First-principles data

Calculations on I4KMn in R-3, No. 148 with DFT-PBE yield a maximum on-site magnetic moment of 3.76 μB, a net magnetization of 0.18 T and a lowest energy among non-FM spin configurations, referenced to FM of 44 meV per magnetic atom.
Calculations on BiRbS2 in P6_3/mmc, No. 194 with DFT-r2SCAN yield a magnetic moment per atom of 0.00 μB/atom.
Calculations on CaIn3Ni in Pmma, No. 51 with DFT-r2SCAN yield a ΔEf of -0.41 eV/atom.
With G0W0@r2SCAN, we obtain for Sr2PtH4 in I4/mmm (start: r²SCAN) a smallest vertical quasi-particle gap at the G₀W₀ level with an r²SCAN reference of 2.04 eV and a minimum direct gap minus fundamental gap from G0W0 on top of r2SCAN of 0.32 eV.